Calculated properties

At the r²SCAN + T-matrix and Boltzmann transport level, interstitial Co in 4H-SiC in P63mc (4H polytype, charge +1, 2 unpaired electrons, no free-carrier scattering, 1e20 defects/cm³, 300 K, relaxation-time approximation) (remark: this method missed its lab check on dopants that give free carriers; the defect's scattering is probably a little low; leaves out scattering by the defect's spin or reorientation) shows a phonon frequency (below which 50% of the heat is carried) of 2.6 THz and a phonon mean free path (below which 50% of the heat is carried) of 1500 nm.
According to HSE06 (partly with r²SCAN force constants) + T-matrix and Boltzmann transport, S on Ge's site in diamond-cubic Ge in Fd-3m (charge +2, no free-carrier scattering, 1e20 defects/cm³, 300 K, relaxation-time approximation) (remark: the same calculation in r2SCAN missed its lab check on dopants that give free carriers; from a small supercell, whose images affect the defect strongly) has a phonon frequency (below which 50% of the heat is carried) of 1.2 THz and a phonon mean free path (below which 50% of the heat is carried) of 720 nm.
At the r²SCAN + T-matrix and Boltzmann transport level, the Cl interstitial in zinc blende GaAs in F-43m (defects of charge +1 at 1×10²⁰ cm⁻³, 300 K, single-mode relaxation time approximation, no scattering by free electrons or holes) (remark: this method missed its lab check on dopants that give free carriers; the defect's scattering is probably a little low; rough, as an atom is too loosely held to be harmonic) shows a phonon frequency (below which 50% of the heat is carried) of 1.7 THz and a phonon mean free path (below which 50% of the heat is carried) of 97 nm.
According to PBEsol (partly with r²SCAN force constants) + T-matrix and Boltzmann transport, the Fe interstitial in rutile SnO2 in P42/mnm (within the relaxation time approximation at 300 K, 1 × 10^20 defects per cm^3, each with charge +2 and 4 unpaired electrons, no scattering by free carriers) (remark: the same calculation in r2SCAN missed its lab check on dopants that give free carriers; the defect's scattering is probably a little low; leaves out scattering by the defect's spin or reorientation) has a phonon frequency (below which 50% of the heat is carried) of 2.4 THz and a phonon mean free path (below which 50% of the heat is carried) of 62 nm.
According to HSE06 (partly with r²SCAN force constants) + T-matrix and Boltzmann transport, Cu replacing Hf in m-HfO2 (q = -2, S = 1/2, Cu relaxed off-site, no electron-phonon scattering, defect density 1e20 cm⁻³, RTA at 300 K) (remark: the same calculation in r2SCAN missed its lab check on dopants that give free carriers; the defect's scattering is probably a little low; leaves out scattering by the defect's spin or reorientation; the host's anharmonic force constants fit less well than usual) has a phonon frequency (below which 50% of the heat is carried) of 2.1 THz and a phonon mean free path (below which 50% of the heat is carried) of 35 nm.
At the PBEsol (partly with r²SCAN force constants) + T-matrix and Boltzmann transport level, Mo replacing In in wurtzite InN in P63mc (defects of charge +3 at 1×10²⁰ cm⁻³, 300 K, single-mode relaxation time approximation, no scattering by free electrons or holes) (remark: the same calculation in r2SCAN missed its lab check on dopants that give free carriers; the defect's scattering is probably a little low; the change in the bonds probably reaches beyond the atoms calculated; from a small supercell, whose images affect the defect strongly; the host's gap nearly or wholly closes in this functional) shows a phonon frequency (below which 50% of the heat is carried) of 1.4 THz and a phonon mean free path (below which 50% of the heat is carried) of 460 nm.